Simulation summary

At the r²SCAN level, NiRh₃Ge (Cmcm, no. 63) shows a plasma frequency of 3.05 eV, a Fermi-surface rms average of v_F of 2.90 ×10⁵ m/s, a ρ·λ of 16.5 ×10⁻¹⁶ Ω m², a lowest plasma frequency ω_p of 1.89 eV, a largest intraband plasma frequency of 3.58 eV and a ρλ product along the best axis of 11.9 ×10⁻¹⁶ Ω m².
At the r²SCAN level, Ca₂Mg₃Rh₂ (C2/m, no. 12) shows a Mg–Rh nearest-neighbor distance of 2.67 Å and a Ca–Rh nearest-neighbor distance of 2.99 Å.
According to r²SCAN, Y₂ON (C2/c, no. 15) has a free-carrier plasma energy without interband screening of 5.54 eV, a minimum unscreened plasma energy over polarizations of 5.16 eV, an energy of the lowest-lying plasmon of 2.68 eV, an energy width of the transparent range above the plasmon of 1.03 eV, a quasi-static Q_LSPR (−ε_1/ε_2) at 633 nm of 5.8 and a solar absorptance α_s (opaque) of 23 %.
At the r²SCAN+rVV10 level, BaSrIrSi (R3m, no. 160) shows a plasma frequency of 3.48 eV, a Fermi-surface rms average of v_F of 4.22 ×10⁵ m/s, a ρ·λ of 18.4 ×10⁻¹⁶ Ω m², a lowest plasma frequency ω_p of 1.42 eV, a largest intraband plasma frequency of 4.15 eV and a ρλ product along the best axis of 13.3 ×10⁻¹⁶ Ω m².
At the r²SCAN level, La₃Ru₂Cu (P4/mmm, no. 123) shows a density of states at the Fermi energy of 0.40 per eV per atom.
At the r²SCAN level, VFe6Rh (P4/mmm) shows a wavelength at the reflectance minimum of 420 nm and a R at the reflectance dip of 55 %.
According to r²SCAN, Ra2SrOsO6 (I4/m) has an enthalpy of formation of -2.40 eV per atom.
According to r²SCAN, Na₃Mn₃CrSe₈ (R3̄m, no. 166) has an average volume per atom of 22.2 Å³/atom.
According to r²SCAN, Y₄Co₄Ga (C2/m, no. 12) has an Y 4d partial density of states at the Fermi level per eV per Y atom of 0.57, a Co 3d partial density of states at the Fermi level per eV per Co atom of 0.42, a Ga 4s partial density of states at the Fermi level per eV per Ga atom of 0.017 and a Ga 4p partial density of states at the Fermi level per eV per Ga atom of 0.43.
At the r²SCAN level, L12 CrPt₃ (Pm3̄m, no. 221) shows a C_abs/V of a small sphere in water (400–700 nm) of 13 μm²/μm³ and a C_abs/V of a small sphere in water (700–1350 nm) of 2.7 μm²/μm³.
According to r²SCAN, Co₅Ni₂Rh₂ (P1̄, no. 2) has a Co–Co nearest-neighbor distance of 2.42 Å, a Co–Ni nearest-neighbor distance of 2.43 Å and a Co–Rh nearest-neighbor distance of 2.52 Å.
At the r²SCAN level, K₂NbF₆ (P4₂/mnm, no. 136) shows an average volume per atom of 19.1 Å³/atom.
According to r²SCAN+rVV10, TiBi4 (P4/mcc) has a C_abs/V of a small sphere in water (400–700 nm) of 11 μm²/μm³ and a C_abs/V of a small sphere in water (700–1350 nm) of 4.6 μm²/μm³.
At the r²SCAN level, TiMoB₂ (Amm2, no. 38) shows a Ti 3d partial density of states at the Fermi level per eV per Ti atom of 0.25, a Mo 4d partial density of states at the Fermi level per eV per Mo atom of 0.35 and a B 2p partial density of states at the Fermi level per eV per B atom of 0.033.
At the r²SCAN+rVV10 level, BaNiCu (P2₁/m, no. 11) shows an absolute value of eQV_zz/h at the nickel nucleus of 12.1 MHz, a highest-frequency Ni NQR line of 6.54 MHz, an electric field gradient (EFG) V_zz at copper nuclei of 4.62 ×10²¹ V/m², a η_Q(Cu) of 0.34, an absolute value of eQV_zz/h at the copper nucleus of 24.6 MHz and a highest-frequency Cu NQR line of 12.5 MHz.
At the r²SCAN level, Ta₂Ni₂₁B₆ (Fm3̄m, no. 225) shows a free-carrier plasma energy without interband screening of 2.74 eV, a solar absorptance α_s (opaque) of 40 %, a luminous transmittance of a 10 nm thick film of 20 % and an average interband ε₂ between 800 and 2500 nm of 43.
At the r²SCAN level, YZrAs (P4/nmm, no. 129) shows a L* (CIELAB colour) of 69, a colour parameter a* of 1, a CIELAB yellow-blue coordinate b* of -1 and a chroma in the CIE L*a*b* colour space of 1.
At the r²SCAN level, Bi4Mg(P2O7)4 (P1) shows a mean Bader effective charge Q_B of Bi of 2.32 e, a mean Bader effective charge Q_B of Mg of 1.78 e, a mean Bader effective charge Q_B of P of 3.88 e and a mean Bader effective charge Q_B of O of -1.50 e.
At the r²SCAN level, ordered NbW₀.₈Mo₀.₂ (P4/mmm, no. 123) shows a DOS at the Fermi level (SOC included) of 0.57 per eV per atom.
According to r²SCAN+rVV10, BaCu₂InSe₄ (I4̄2m, no. 121) has an electric field gradient (EFG) V_zz at selenium nuclei of -25.2 ×10²¹ V/m² and a η_Q(Se) of 0.08.
At the r²SCAN level, BaCuAlGe2 (I-4m2) shows a number of electrons in occupied 4s states per Ge atom of 1.4, a Ge 4s-band center vs. E_F (occupied states) of -9.01 eV, a number of electrons in occupied 4p states per Ge atom of 3.4 and a Ge 4p-band center vs. E_F (occupied states) of -3.19 eV.
According to r²SCAN, PbBiO2I (I4mm) has a hole effective mass in the ab plane of 1.1 m_0 and a hole effective mass along c of 2.4 m_0.
At the r²SCAN shifted to the HSE06 gap level, Rb2NaRuF6 (Fm-3m) shows a refractive index n (λ → ∞) of 1.52, an optical dielectric constant of 2.32, a refractive index at 589 nm of 1.53, an absorption threshold for vertical transitions at α = 1 μm⁻¹ of 4.11 eV, a calculated optical absorption onset relative to E_g of 1.41 eV and an absorption threshold for vertical transitions at α = 10 μm⁻¹ of 7.36 eV.
According to r²SCAN, ordered ZrCu₂Ga₀.₅Al₀.₅ (P3̄m1, no. 164) has a number of electrons in occupied 4p states per Ga atom of 2.8, a Ga 4p-band center vs. E_F (occupied states) of -3.01 eV, a number of electrons in occupied 3p states per Al atom of 2.7 and an Al 3p-band center vs. E_F (occupied states) of -2.96 eV.
At the r²SCAN+rVV10 level, BiSe₂Br₄ (P1̄, no. 2) shows an enthalpy of formation of -0.49 eV per atom.
At the r²SCAN level, LaCu₄Ge₂ (Cmmm, no. 65) shows an absolute value of eQV_zz/h at the germanium nucleus of 48.6 MHz and a highest-frequency Ge NQR line of 8.10 MHz.
According to r²SCAN+rVV10, ordered Cs₀.₅K₀.₅GaCl₄ (R3̄, no. 148) has a distance to the convex hull of 5 meV per atom, a cohesive energy E_c of 3.33 eV per atom and a ρ of 2.75 g/cm³.
According to r²SCAN, Y₄Cu₃In (R3̄m, no. 166) has a mean Bader effective charge Q_B of Y of 1.50 e, a mean Bader effective charge Q_B of Cu of -1.50 e and a mean Bader effective charge Q_B of In of -1.52 e.
At the r²SCAN level, SrSi₆ (Cmcm, no. 63) shows a wavelength at the reflectance minimum of 610 nm and a R at the reflectance dip of 43 %.
According to r²SCAN, Ni₂Pd₅Au₅ (C2/m, no. 12) has a magnetic moment per atom of 0.21 μ_B/atom.
According to r²SCAN, Ba₅Zn₄In (P4/mmm, no. 123) has a bulk modulus K of 23 GPa.
At the r²SCAN level, YScIn₂ (Pmmm, no. 47) shows a density of states at the Fermi energy of 0.55 per eV per atom.